Al$_{6}$Re (space group No. 63), off-stoichiometric, +0.2 at.% Re | PBEsol + dilute-defect thermodynamics (remark: the same calculation in r2SCAN missed its lab check on diffusion in compounds; a lower path may exist; may not be converged with the cell's size) | E$_{a}$,eff(V_Re, ∥b, 300 °C), formation + migration: 6.83 eV